gas-phase reaction CoCp(CO)2 + Si(NH2)4 → Co(NH2)(CO)2 + Si(NH2)3(cyclo[CHCHCHCHCH]), second reactant: a molecular model of an amino group; surface modeled: silicon nitride by ωB97X-D3(BJ) (remark: a ground state's spin is unsure) => entropy of reaction at 298 K and 1 bar 72.9 J/(mol K), ΔZPE of reaction -17.3 kJ/mol
gas-phase protolysis Cu(acac)2 + N2H4 → Cu(NH2NH)(acac) + Hacac, Hacac: acetylacetone (enol), acac: acetylacetonate by ωB97X-D3(BJ) => entropy of reaction at 298 K and 1 bar 45.8 J/(mol K), ΔZPE of reaction -4.0 kJ/mol
exchange reaction NbCl5(g) + AlH(CH3)2(g) → NbHCl4(g) + Al(CH3)2Cl(g) by ωB97X-D3(BJ) => entropy of reaction at 298 K and 1 bar 14.1 J/(mol K), ΔZPE of reaction 5.0 kJ/mol
the gas-phase reaction Si(CH3)3(NHSi(CH3)3) + cyclo[NHSiH2NHSiH2] → Si(CH3)3(NHSiH2NHSiH2NHSi(CH3)3), second reactant: a molecular model of a silazane ring of two Si; surface modeled: silicon nitride by ωB97X-D3(BJ) (remark: a structure keeps a stray imaginary mode) => entropy of reaction at 298 K and 1 bar -162.8 J/(mol K), ΔZPE of reaction 6.5 kJ/mol
exchange reaction CuCl(g) + BH3(g) → CuH(g) + BH2Cl(g) by ωB97X-D3(BJ) => entropy of reaction at 298 K and 1 bar 5.0 J/(mol K), ΔZPE of reaction -4.4 kJ/mol
abstraction GeCl4(g) + H(g) → GeCl3(g) + HCl(g) by ωB97X-D3(BJ) => entropy of reaction at 298 K and 1 bar 59.7 J/(mol K), ΔZPE of reaction 12.6 kJ/mol
the gas-phase ligand exchange AlF3 + AlI3 → AlF2I + AlFI2 by ωB97X-D3(BJ) => entropy of reaction at 298 K and 1 bar 23.9 J/(mol K), ΔZPE of reaction -0.1 kJ/mol
the gas-phase oxidative addition NbCp(CO)3 + Si2H6 → Nb(SiH3)2Cp(CO)3 by ωB97X-D3(BJ) => entropy of reaction at 298 K and 1 bar -191.2 J/(mol K), ΔZPE of reaction 12.6 kJ/mol
the gas-phase protolysis GeCl4 + N2H4 → GeCl3NHNH2 + HCl by ωB97X-D3(BJ) => entropy of reaction at 298 K and 1 bar 5.1 J/(mol K), ΔZPE of reaction -11.6 kJ/mol
protolysis reaction NbCl5(g) + CH3CH(CH3)OH(g) → Nb(CH3CH(CH3)O)Cl4(g) + HCl(g) by ωB97X-D3(BJ) => entropy of reaction at 298 K and 1 bar -14.2 J/(mol K), ΔZPE of reaction -11.1 kJ/mol
exchange reaction BBr3(g) + BH3(g) → BHBr2(g) + BH2Br(g) by ωB97X-D3(BJ) => entropy of reaction at 298 K and 1 bar 24.6 J/(mol K), ΔZPE of reaction 6.1 kJ/mol
gas-phase abstraction from ScCl3 by CH3 to form ScCl2 and CH3Cl by ωB97X-D3(BJ) => entropy of reaction at 298 K and 1 bar -3.3 J/(mol K), ΔZPE of reaction 17.4 kJ/mol